Calculations on NiGeS₂ [P3̄m1, No. 164] (using the NiPtS₂ cell parameters) with RPBE yield a density of states within about 0.2 eV of the Fermi level of 0.596 states/eV per atom and a mean Fermi velocity of 4.499 10⁵ m/s. With DFT (PBEsol), we obtain for Pb₃Ge₂Sn [P3m1, No. 156] a density of states within about 0.2 eV of the Fermi level of 0.211 states/eV per atom. Calculations on bcc iron with DFT (PBEsol) yield a density of states within about 0.2 eV of the Fermi level of 0.968 states/eV per atom, a mean Fermi velocity of 3.982 10⁵ m/s, a spin polarisation near the Fermi level of 47.16 % and a largest spin moment on one atom of 2.206 μB. Experimentally, it has an ordered moment of 2.2 μB (for Fe, polarized neutron diffraction). With DFT (PBE), we obtain for Ag₅InSn₂ [Pmm2, No. 25] (biaxial ε∥ = +0.8%, (010) plane) a density of states within about 0.2 eV of the Fermi level of 0.302 states/eV per atom, an energy relative to the unstrained cell of 0.657 meV/atom and a mean in-plane stress, positive in tension of 0.659 GPa. With DFT (PBE), we obtain for ScVInC [P6̄m2, No. 187] a density of states within about 0.2 eV of the Fermi level of 0.491 states/eV per atom. With AM05+SOC, we obtain for CoCuSn₂ [P3̄m1, No. 164] a density of states within about 0.2 eV of the Fermi level of 0.634 states/eV per atom and a mean Fermi velocity of 5.416 10⁵ m/s. With DFT (PBEsol), we obtain for Pb2GeSi5 [Cmm2] (-0.8% uniaxial strain along [001]) (remark: doubtful) a density of states within about 0.2 eV of the Fermi level of 0.063 states/eV per atom. Calculations on RuPtPdNi [Pmmm, No. 47] (under +1.5% shear between [001] and [010]) with DFT (PBEsol) yield a density of states within about 0.2 eV of the Fermi level of 1.511 states/eV per atom, an energy relative to the unstrained cell of 1.324 meV/atom and a shear stress of 2.130 GPa. Calculations on Ti₃NbSi₂Ge₂ [Pmmm, No. 47] with DFT (PBEsol) yield a density of states within about 0.2 eV of the Fermi level of 0.612 states/eV per atom. Calculations on RuCoMnNi [Pmmm, No. 47] with WC yield a density of states within about 0.2 eV of the Fermi level of 1.345 states/eV per atom, a mean Fermi velocity of 2.589 10⁵ m/s, a spin polarisation near the Fermi level of 37.68 % and a largest spin moment on one atom of 2.169 μB. With DFT (PBEsol), we obtain for ordered Ta₀.₇₅Nb₀.₂₅C [Pmmm, No. 47] (+1.5% [001] uniaxial strain, lateral dimensions fixed) (remark: doubtful: the k-mesh, or the interpolation on it, may be too coarse) a density of states within about 0.2 eV of the Fermi level of 0.320 states/eV per atom. With DFT (PBE), we obtain for nickel (Ni) [Fm3̄m, No. 225] a density of states within about 0.2 eV of the Fermi level of 1.681 states/eV per atom, a mean Fermi velocity of 2.832 10⁵ m/s, a spin polarisation near the Fermi level of -79.28 % and a largest spin moment on one atom of 0.692 μB. Measurements on it find an ordered moment of 0.6 μB (fcc, for Ni, 0 K, neutron diffraction). With PBE+rVV10L, we obtain for ordered NiGe₀.₅Si₀.₅ [Pmc2₁, No. 26] a density of states within about 0.2 eV of the Fermi level of 0.297 states/eV per atom. With DFT (PBEsol), we obtain for a 2D form of ordered Hf₀.₅Zr₀.₅SnTe₄ a density of states within about 0.2 eV of the Fermi level of 0.384 states/eV per atom. Calculations on titanium monosilicide (TiSi) [Cmmm, No. 65] (biaxial ε∥ = +3%, (001) plane) with DFT (PBEsol) yield a density of states within about 0.2 eV of the Fermi level of 0.597 states/eV per atom, an energy relative to the unstrained cell of 16.40 meV/atom and a mean in-plane stress, positive in tension of 5.578 GPa. Calculations on Re₃B [Cmcm, No. 63] (+2% [100] uniaxial strain, lateral dimensions fixed) with r2SCAN meta-GGA yield a density of states within about 0.2 eV of the Fermi level of 0.556 states/eV per atom, an energy relative to the unstrained cell of 9.265 meV/atom and a uniaxial stress, positive in tension of 11.46 GPa. With DFT-LDA, we obtain for orthorhombic platinum silicide (under 3 GPa pressure) a density of states within about 0.2 eV of the Fermi level of 0.225 states/eV per atom. With DFT (PBE), we obtain for PdAuZn₂Ge₂ [R3m, No. 160] a density of states within about 0.2 eV of the Fermi level of 0.330 states/eV per atom. Calculations on VMo₂CrN₄ [P6̄m2, No. 187] (using the TaMo₂CrN₄ cell parameters) with DFT (PBEsol) (remark: doubtful) yield a density of states within about 0.2 eV of the Fermi level of 0.518 states/eV per atom. Calculations on HfTiNb2N4 [P2/m] with DFT (PBEsol) yield a density of states within about 0.2 eV of the Fermi level of 0.391 states/eV per atom. With DFT (PBEsol), we obtain for PdNiSi [P6̄2m, No. 189] (+1.5% uniaxial deformation along [0001]) a density of states within about 0.2 eV of the Fermi level of 0.248 states/eV per atom and a uniaxial stress, positive in tension of 0.745 GPa. With DFT (PBEsol), we obtain for TiBiFe₂O₆ [R3, No. 146] (remark: not the ground state) a density of states within about 0.2 eV of the Fermi level of 0.578 states/eV per atom, a spin polarisation near the Fermi level of -98.58 % and a largest spin moment on one atom of 3.797 μB. With optB88-vdW, we obtain for AuCdSn₂ [P6̄m2, No. 187] (-1.2% uniaxial deformation along [112̄0]) a density of states within about 0.2 eV of the Fermi level of 0.477 states/eV per atom. Calculations on RbYAl₈ [C2/m, No. 12] with DFT (PBE) yield a density of states within about 0.2 eV of the Fermi level of 0.262 states/eV per atom. With DFT (PBEsol), we obtain for LaVZn₂ [P4/mmm, No. 123] (remark: not the ground state; doubtful) a density of states within about 0.2 eV of the Fermi level of 0.994 states/eV per atom. With DFT (PBEsol), we obtain for CsHgIBr₂ [P4/mmm, No. 123] a density of states within about 0.2 eV of the Fermi level of 0.151 states/eV per atom. Calculations on Ru2AsTe [Pmm2] with DFT (PBEsol) yield a density of states within about 0.2 eV of the Fermi level of 0.493 states/eV per atom and a mean Fermi velocity of 3.697 10⁵ m/s. Calculations on TiPt₃Si₃Ge [Pm, No. 6] (+2% [010] uniaxial strain, lateral dimensions fixed) with DFT (PBE) yield a density of states within about 0.2 eV of the Fermi level of 0.546 states/eV per atom. With DFT-LDA, we obtain for Ru₄Pd₃ [R3, No. 146] (under 10 GPa pressure) a density of states within about 0.2 eV of the Fermi level of 1.223 states/eV per atom. Calculations on Ru₂Co₃Ni₃ [P4̄m2, No. 115] (using the Fe₂Co₃Ni₃ cell parameters) with DFT (PBEsol) yield a density of states within about 0.2 eV of the Fermi level of 1.501 states/eV per atom, a spin polarisation near the Fermi level of -7.56 % and a largest spin moment on one atom of 1.004 μB. With r2SCAN meta-GGA, we obtain for nickel(II) telluride (NiTe) [P6₃/mmc, No. 194] (using the PdTe cell parameters) a density of states within about 0.2 eV of the Fermi level of 0.755 states/eV per atom, a mean Fermi velocity of 4.244 10⁵ m/s, a spin polarisation near the Fermi level of -2.30 % and a largest spin moment on one atom of 0.160 μB. With r2SCAN meta-GGA, we obtain for NaLaVO₄ [I4mm, No. 107] a density of states within about 0.2 eV of the Fermi level of 0.502 states/eV per atom, a spin polarisation near the Fermi level of 99.30 % and a largest spin moment on one atom of 0.986 μB.